Computed values

Crystal & Space group & System & Method & Remark & Conduction-band effective mass [m_0] \\
\hline
SbAsP6 & R3 & - & r2SCAN+D3(BJ) & - & 0.74 \\
In$_{3}$VO$_{4}$ & Imm2, no. 44 & - & MS1 & - & 0.72 \\
ZnMg$_{3}$S$_{4}$ & Fmm2, no. 42 & - & DFT-r2SCAN & - & 0.26 \\
MgZn$_{3}$Ge$_{2}$Si$_{2}$O$_{12}$ & P1, no. 1 & - & revTPSS & - & 0.35 \\
Ag$_{2}$SiTe$_{3}$ & Cmc2$_{1}$, no. 36 & - & DFT-PBEsol & - & 0.07 \\
NaLiScSbS4 & P2/m & - & BLYP & doubtful & 0.51 \\
Rb$_{3}$Li$_{2}$I$_{5}$ & Immm, no. 71 & - & DFT-PBEsol & - & 0.29 \\
AlGa$_{3}$Ge$_{4}$Se$_{4}$ & Pm, no. 6 & - & PBEsol+D3(BJ) & - & 0.07 \\
monoclinic Sb2OSSe & C2/m & - & DFT (LDA) & - & 0.26 \\
ZnSc$_{2}$SnN$_{4}$ & Pm, no. 6 & - & DFT (LDA) & - & 0.20 \\
SrCaO$_{4}$ & C2/m, no. 12 & - & HISS & - & 0.65 \\
Hg$_{2}$ZnS$_{3}$ & Cmc2$_{1}$, no. 36 & - & r2SCAN+D3(BJ)+SOC & - & 0.08 \\
ZnInPS & R3m, no. 160 & - & DFT-r2SCAN & - & 0.15 \\
Cu$_{3}$Ga$_{3}$S$_{4}$O$_{2}$ & P$\bar{1}$, no. 2 & - & DFT-PBEsol & doubtful & 0.31 \\
Sb$_{2}$SeTe$_{2}$ & C2/m, no. 12 & 2D sheet, 1L nanosheet & r2SCAN+D3(BJ) & - & 0.12 \\
LiTaCoAl & F$\bar{4}$3m, no. 216 & - & HISS & doubtful & 3.10 \\
In$_{4}$Se$_{3}$S & P2/m, no. 10 & - & vdW-DF2 & - & 0.09 \\
Rb2TeSeS4 & P1 & - & DFT-HSE06 & - & 0.90 \\
CsRbBr$_{2}$F$_{2}$ & I4mm, no. 107 & - & optB88-vdW & - & 1.18 \\
In$_{2}$Ga$_{4}$Te$_{3}$S$_{3}$ & Cm, no. 8 & 2D sheet, 2-layer slab & r2SCAN+D3(BJ) & - & 0.29 \\
Ba$_{2}$Sn$_{3}$O$_{8}$ & C2/m, no. 12 & - & N12 & - & 0.40 \\
Pb5SnSeS5 & Pm & - & DFT-r2SCAN & doubtful & 0.23 \\
Ba$_{2}$In$_{2}$O$_{5}$ & C2/m, no. 12 & - & DFT-PBEsol & - & 0.29 \\
Pb$_{3}$Sn$_{3}$S$_{2}$Se$_{4}$ & P$\bar{3}$m1, no. 164 & - & HISS & doubtful: the gap is so narrow that the bands may be inverted & 0.12 \\